Simulation summary

a Si vacancy with added 4 H near the interface of pseudomorphic Si0.5Ge0.5 on Si(001) (d_int = 3.4 Å (in Si, from interface #1)) was studied in HISS (remark: one site in one model; not checked against measurements), where its binding energy of 4 H relative to free atoms (positive = bound), in charge state 0 before and after equals 12.90 eV, its binding energy relative to 4 free H atoms (positive if bound), Fermi level at the VBM of Si0.5Ge0.5 equals 12.90 eV and its binding energy of 4 H atoms with respect to free atoms, positive for bound, Fermi level at the Si0.5Ge0.5 conduction-band edge equals 11.94 eV.